Computed values

V_As+F near the interface of Al2O3 and As-terminated In0.5Ga0.5As(001), distance from interface 1 1.1 Å, within In0.5Ga0.5As, upper (001) face ending in As and adjoining Al2O3 by DFT-HSE06 (remark: one site in one model; this method missed its lab check) => transition level above valence band of In0.5Ga0.5As (+2/0) 0.51 eV
an As vacancy with added F near the interface of pseudomorphic In0.5Ga0.5As on InP(001), 0.8 Å into the In0.5Ga0.5As from interface 1 by DFT-r2SCAN (remark: one site in one model; one charge is only metastable; its depth differs with its charge; the same calculation in HSE06 missed its lab check) => transition level above valence band of In0.5Ga0.5As (+2/0) -0.04 eV, transition level above valence band of In0.5Ga0.5As (+1/0) -0.36 eV